ordered In0.6Ga0.4As0.6Sb0.4 (No. 44) (uniaxial strain ∥ [010]: +3%) was studied in GGA-PBEsol, where its volume equals 29 Å³/atom.
GaIn3N3As (P3m1) was studied in vdW-DF-cx, where its volume equals 17 Å³/atom.